Computed values

crystal & theory & remark & result \\
\hline
B$_{0.76}$H$_{0.24}$ glass (density 2.136 g/cm³) & r2SCAN+rVV10 & a learned potential made the glass & Young's modulus of elasticity 271 GPa; average number of nearest neighbors per atom 6.17; bond length (mean) 1.767 angstrom; ΔE$_{form}$ 0.131 eV/atom; p 10 GPa \\
amorphous Hf49Al40Zn11 oxide & DFT (r2SCAN) & a learned potential made the glass & dielectric constant κ (static) 14.9 \\
In$_2$O$_3$-ZnO-HfO$_2$ glass (36.6 mol% ZnO and 10.7 mol% HfO$_2$, balance In$_2$O$_3$) & r2SCAN+rVV10 & a learned potential made the glass & mass density (ρ) 6.953 g/cm3; Young's modulus of elasticity 115 GPa; mean cation coordination number 5.42; bond length (mean) 2.124 angstrom; ΔE$_{form}$ -1.90 eV/atom \\
amorphous As27Ge18Sb11Te36.1Se7.9 & hybrid DFT (HSE06) & a learned potential made the glass & calculated gap without tail states 1.42 eV \\
Hf$_{0.5}$Si$_{0.36}$Ti$_{0.14}$O$_2$ glass & r2SCAN with HSE06's shift & a learned potential made the glass & calculated E$_{Tauc}$ 4.44 eV; n (λ = 633 nm) 1.872 \\
As$_{48}$Se$_{21.5}$Te$_{19}$Si$_{11.5}$ glass & r2SCAN+D3 & a learned potential made the glass & energy of formation per atom -0.00150 eV/atom \\
Te$_{39}$Ge$_{37}$As$_{24}$ glass & r2SCAN with HSE06's shift & a learned potential made the glass; this method failed a lab check: Tauc gap, between like materials & calculated E$_{Tauc}$ 0.439 eV \\
amorphous Zn78Si22 oxide & r2SCAN with HSE06's shift & a learned potential made the glass & n (λ = 633 nm) 1.847 \\
amorphous Si40Al31Hf29 oxynitride with 39% N & r2SCAN with HSE06's shift & a learned potential made the glass & calculated E$_{Tauc}$ 4.30 eV; n (λ = 633 nm) 1.975 \\
amorphous Al80Si14Zr6 oxide & DFT (r2SCAN) & a learned potential made the glass & dielectric constant κ (static) 8.60 \\
S$_{70.5}$Ge$_{18}$Te$_{11.5}$ glass & a learned potential & - & mass density (ρ) 2.786 g/cm3; atomic density 33.34 atoms/nm³; average number of nearest neighbors per atom 2.377 \\
Hf$_{0.72}$Sr$_{0.28}$O$_{1.07}$N$_{0.44}$ glass & r2SCAN with HSE06's shift & a learned potential made the glass & calculated E$_{Tauc}$ 3.45 eV; n (λ = 633 nm) 2.159 \\